Compound	Space group	Theory	Result
Pb₂CdBr₆	P-3, no. 147	r2SCAN+rVV10	average Bader volume of Pb 26.6 Å³; average Bader volume of Cd 17.3 Å³; average Bader volume of Br 35.1 Å³
LaYScTe₃	P2₁/m, no. 11	r2SCAN+rVV10	density of states at the Fermi energy 0.44 per eV per atom
Gd(OH)₂Cl	Pnma, no. 62	r2SCAN+rVV10	zz component of the Gd electric-field-gradient tensor in its principal axis system 16.8 ×10²¹ V/m²; Gd-site field-gradient asymmetry parameter 0.03; magnitude of the Gd quadrupole coupling constant 517 MHz; highest NQR transition frequency for Gd 259 MHz; zz component of the Cl electric-field-gradient tensor in its principal axis system -4.52 ×10²¹ V/m²; Cl-site field-gradient asymmetry parameter 0.51
HfF4	P21/c	r²SCAN	bulk modulus under hydrostatic loading 105 GPa
ordered In₀.₅Ga₀.₅Br₂	P2/c, no. 13	r2SCAN+rVV10 shifted to the HSE06 gap	long-wavelength limit of the optical refractive index n_∞ 1.99; electronic dielectric constant 3.94; index of refraction n for 589 nm light 2.06; birefringence Δn at long wavelengths 0.034; double refraction for 589 nm light 0.039; Abbe number (ν_d) 19
MnCr₂GeTe₆	R3, no. 146	r2SCAN+rVV10	magnetization 0.41 T; DOS spin polarization at E_F 63 %
TiCoNiGa	F-43m, no. 216	r²SCAN	average Bader volume of Ti 9.4 Å³; average Bader volume of Co 13.5 Å³; average Bader volume of Ni 13.8 Å³; average Bader volume of Ga 13.3 Å³
ordered Zr₀.₅Ti₀.₅As	P-6m2, no. 187	r²SCAN	reflectance at a wavelength of 450 nm 42 %; reflectance at a wavelength of 550 nm 44 %; reflectance at a wavelength of 633 nm 48 %; reflectance at a wavelength of 650 nm 50 %
Y₄PtAl	F-43m, no. 216	r²SCAN	n(Y 4d) per atom summed over filled states 2.0; E_F-referenced center of mass of the occupied Y 4d partial DOS -1.68 eV; n(Pt 5d) per atom summed over filled states 8.9; E_F-referenced center of mass of the occupied Pt 5d partial DOS -3.88 eV; n(Al 3p) per atom summed over filled states 2.4; E_F-referenced center of mass of the occupied Al 3p partial DOS -2.11 eV
Ag₂CdSBr₂	Cmc2₁, no. 36	r²SCAN	bandgap (r2SCAN, SOC not included) 1.49 eV
Zr4Ru7As6	Im-3m	r²SCAN	magnitude of the As quadrupole coupling constant 13.8 MHz; highest NQR transition frequency for As 6.88 MHz
CrRh₂Ir₅	I4/mmm, no. 139	r²SCAN	ħω_p 7.09 eV; square root of the mean-square Fermi velocity 5.45 ×10⁵ m/s; interconnect figure of merit ρλ 5.91 ×10⁻¹⁶ Ω m²; smallest intraband plasma frequency 6.14 eV; maximum plasma frequency 7.52 eV; ρλ along the most favorable axis 5.28 ×10⁻¹⁶ Ω m²
Fr₂PbCl₄	I4/mmm, no. 139	r2SCAN+rVV10 shifted to the HSE06 gap	direct absorption onset at α = 1 μm⁻¹ 3.31 eV; calculated absorption onset relative to the band gap 0.00 eV; direct absorption onset at α = 10 μm⁻¹ 3.92 eV; direct contribution to the absorption coefficient at 589 nm 0.00 per μm; ideal PCE at 0.5 μm absorber thickness (direct transitions only) 2.2 %
La₈Cu₂Au	C2/m, no. 12	r²SCAN	average Bader volume of La 29.9 Å³; average Bader volume of Cu 29.4 Å³; average Bader volume of Au 37.4 Å³
YZrTaN3	P21/m	r²SCAN	reflectance trough wavelength 470 nm; reflectivity at the dip wavelength 29 %
Ti2Mn2CoIrSi2	P-4m2	r²SCAN	n(Ir 5d) per atom summed over filled states 8.0; barycentre of the filled part of the Ir 5d band referenced to the valence band edge E_v -4.30 eV; n(Si 3p) per atom summed over filled states 3.1; barycentre of the filled part of the Si 3p band referenced to the valence band edge E_v -4.76 eV